DFT results

We ran DD-PBE0 on HSE06 geometries on a vacancy of C next to interstitial H in C in Fd-3m (charge -2, spin 1/2, about Cs symmetry, nucleus: C with 1 H at 1.10 Å and 3 C at 1.51 to 1.52 Å, 2.71 Å from the atom with the most spin) and found that its isotropic ¹³C hyperfine coupling constant is -7.40 MHz, its dipolar part of the ¹³C hyperfine interaction, (A∥ − A_iso)/2 is -0.61 MHz and its net unpaired spin inside the atomic Voronoi polyhedron is -0.001 electrons.

When the gas-phase dissociative electron attachment e⁻ + NiCl2(SMe2) → NiCl(SMe2) + Cl⁻ is calculated with B2GP-PLYP-D3(BJ)//ωB97X-D3(BJ) (remark: not checked against measurements), the 0 K thermochemical threshold energy is -0.92 eV.

We ran DFT (r2SCAN) on the point defect K_i in periclase (MgO) and found that its d_min(K–Mg), q = +1 is 2.13 Å.

We ran rev-vdW-DF2 on adsorbed ZnF on Rh(111) (remark: this method missed its lab check) and found that its formation energy referenced to solid Zn and gas-phase HF and H2 is -1.05 eV.

When the gas-phase DEA reaction e⁻ + ZrO → Zr⁻ + O is calculated with CCSD(T)//ωB97X-D3(BJ) (remark: not checked against measurements; some of this molecule's thresholds have a large triples correction; a ground state's spin is unsure; an atom's spin-orbit lowering may be too small), the 0 K thermochemical threshold energy is 7.52 eV.

We ran rev-vdW-DF2 on the bond scission of adsorbed SiBr2CH3 that gives CH3* and SiBr2* on the Si-terminated (10-12) surface of NbSi2 (remark: this method missed its lab check) and found that its reaction barrier measured from the adsorbed reactant is 1.02 eV.

When a regular Si-O bond near the interface of HfO2/SiO2 on Si0.75Ge0.25(001) strained to Si (0.5 Å into the amorphous SiO2 from interface 1, the upper (001) face of Si0.75Ge0.25 against SiO2, total charge 0, reaction: Si-O + NH3 → Si-NH2 + H-O) is calculated with DFT (r2SCAN) (remark: one path at one site in one model; not checked against measurements), the EIS − E(site⁰) − E(NH3, gas) is -1.89 eV and the transition-state energy, ETS, with the bare neutral site and NH3 in the gas phase as the energy zero is 1.23 eV.

When a C atom (in C5H15N2Si; bonded to 3 H and Si, and to W of the surface) of reacted SiMe2(NMe2)2 (split into C5H15N2Si (on W) and CH3 (on W)) on bare W(110) (coverage 0.88 per nm²) is calculated with RPBE ΔSCF on r2SCAN+rVV10 geometries (remark: its lab check passed, but had no case like this; other products may be lower), the C 1s BE (vs. EF, one-point calibration to experiment) is 284.01 eV.